Calculated properties

r2SCAN meta-GGA predicts that Mg2Hf2Zr in I4/mmm has a lattice parameter along the a axis of 3.166 Å and a unit-cell parameter c of 22.27 Å. r2SCAN meta-GGA predicts that the (10-10) surface of MgHfSn2 in R-3m (8.6 Å film) has an average DOS within approximately ±0.2 eV of the Fermi level of 0.392 states/eV per atom. r2SCAN meta-GGA predicts that the AgBiF₄(1 0 1) surface in P4/mmm (9.8 Å film) has a surface formation energy of 0.35 J/m2. r2SCAN+D3(BJ) gives an ultrathin sheet of Ag₂TeCl₆ in R3̄ (1 layer) (remark: doubtful) a cleavage energy of 0.21 J/m2. HSE06 hybrid DFT gives a neutral Ca vacancy in Cs2CaSe2 in C2/c (30-atom cell) a theoretical maximum gap around the Fermi energy of 3.071 eV, a theoretical energy gap between occupied and unoccupied states of 0.035 eV and a max. atomic spin moment ms of 0.367 μ_B. vdW-DF-C09 gives a neutral Pt-on-Pd antisite (site 7 of 7) in PtPd14Bi in Amm2 (32-atom cell, from the pure elements) (remark: doubtful: it includes the strain energy of another functional's geometry) a formation energy of 0.02 eV. HSE06 hybrid DFT predicts that titanium substituting for hafnium in Ca₃HfPd₄ in P4/mmm (1 in 4) has a substitution energy of 0.63 eV. r2SCAN+SOC gives the RuPtZnAl(1 1 0) surface in F4̄3m (4.2 Å film) a work function φ of 4.78 eV. r2SCAN meta-GGA predicts that Cu₂Ni₅ in C2/m has a spin polarization ratio near the Fermi energy of -67.41 % and a max. atomic spin moment ms of 0.650 μ_B. rSCAN predicts that the Cs₂Sb₂Al₂O₇(101̄0) surface in P3̄m1 (9.9 Å film) has an electron affinity χ of 2.60 eV. r2SCAN meta-GGA predicts that gold substituting for palladium (next to 3 Ga, 4 Pd, 3 Sc and 1 Zr) in ScZrPd₄Ga₂ in P6̄m2 (1 in 16) has an average DOS within approximately ±0.4 eV of the Fermi level of 0.522 states/eV per atom. rev-vdW-DF2 predicts that an ultrathin sheet of MoReS₂Se₂ in Pm (2 layers) has a theoretical electronic band gap of 0.00 eV. r2SCAN+rVV10 gives the (100) surface of MoCr4 in I4/m (9.7 Å film) a work function φ of 4.44 eV. r2SCAN meta-GGA gives germanium substituting for indium (6-fold site) in brownmillerite Ba₂In₂O₅ (1 in 8) a lattice parameter along the a axis of 16.84 Å, a cell length b of 6.008 Å, a unit-cell parameter c of 5.911 Å, an average distance from the impurity site to the 6 nearest atoms of 1.985 Å and a relative variation of the volume per atom of -2.519 %. optPBE-vdW gives TaSe2 in P-6m2 an average DOS within approximately ±0.4 eV of the Fermi level of 0.677 states/eV per atom. r2SCAN+rVV10 gives Co₃Zn in P6̄m2 an average DOS within approximately ±0.4 eV of the Fermi level of 0.729 states/eV per atom, a spin polarization ratio near the Fermi energy of -60.92 % and a max. atomic spin moment ms of 1.926 μ_B. HSE06 hybrid DFT gives a neutral native tin interstitial in LaSnSe in I4/mmm (30-atom cell, from the pure elements) (remark: doubtful: it includes the strain energy of another functional's geometry) a formation energy of 0.08 eV. DFT (PBEsol) predicts that MgCu₃O₄ in Cmmm (remark: doubtful: the cell's symmetry or starting geometry may have kept it from a lower structure) has a formation enthalpy of -1.02 eV per atom. HSE12 gives Ge3Si in Pmc21 a theoretical electronic band gap of 0.88 eV. r2SCAN meta-GGA gives RbCuCl₃ in I4/mmm a lattice parameter along the a axis of 6.863 Å, a unit-cell parameter c of 10.27 Å, a density of 3.505 g cm⁻³, a nearest-neighbor distance averaged over all atoms of 2.478 Å and a shortest interatomic distance of 2.206 Å. r2SCAN meta-GGA gives lead substituting for indium (12-fold site) in BaPt₄In₆ in P6̄m2 (1 in 18) a lattice parameter along the a axis of 7.880 Å, a unit-cell parameter c of 4.435 Å, an average distance from the impurity site to the 12 nearest atoms of 3.190 Å and a relative variation of the volume per atom of 0.686 %. HISS predicts that LuAgSn in P6₃mc has an average DOS within approximately ±0.2 eV of the Fermi level of 0.106 states/eV per atom. WC predicts that the (11-20) surface of Ni3Cu in R-3m (7.4 Å film) has an average DOS within approximately ±0.2 eV of the Fermi level of 1.455 states/eV per atom, a spin polarization ratio near the Fermi energy of -79.19 % and a max. atomic spin moment ms of 0.780 μ_B. r2SCAN+rVV10 predicts that the La₂NiRuO₆(0 1 0) surface in P2₁/c (11.3 Å film) has an electron affinity χ of 4.13 eV. mBEEF gives the Te(0 0 1) surface in Pm3̄m (9.7 Å film) a surface formation energy of 0.14 J/m2. DFT (PBEsol) gives cadmium substituting for zinc in Y₂Co₂Zn in P4/mbm (1 in 6) (remark: doubtful: two programs disagree under PBEsol) a cell spin magnetic moment of 0.413 μ_B and a max. atomic spin moment ms of 0.366 μ_B. r2SCAN meta-GGA gives a neutral Sn vacancy in La5CoSn in P4/mmm (28-atom cell) an average DOS within approximately ±0.4 eV of the Fermi level of 1.172 states/eV per atom. PET-OMAD-S (machine-learned potential) predicts that the (11-20) surface of Ag3Cu in P-6m2 (4.2 Å film) has a surface formation energy of 1.27 J/m2. PET-MAD-S 1.6 (machine-learned potential) gives Hf₄RuRh₃ in I4/mmm a bulk modulus K of 155 GPa. TPSS predicts that tin substituting for germanium in GeSi₆ in R3̄m (1 in 8) has a theoretical maximum gap around the Fermi energy of 0.478 eV and a theoretical energy gap between occupied and unoccupied states of 0.478 eV. r2SCAN meta-GGA predicts that the LaNiBi(1 1 0) surface in F4̄3m (7.0 Å film) has a nearest-neighbor distance averaged over all atoms of 2.729 Å, a slab thickness d between the centres of the outermost atoms of 4.981 Å and a shortest interatomic distance of 2.597 Å. PET-MAD-S 1.6 (machine-learned potential) predicts that the MgSc₅Pt₄(1 0 1) surface in P4/mmm (9.8 Å film) has a surface formation energy of 1.64 J/m2.